Computed values

Within r2SCAN, Mn3GeC (Pm-3m, cubic) is found to have a mass per unit volume of 6.48 g/cm³, a decomposition energy (negative if stable) of 40 meV per atom, a cohesive energy per atom of 4.33 eV per atom and an electronic density of states at the Fermi level N(E_F) of 0.67 per eV per atom.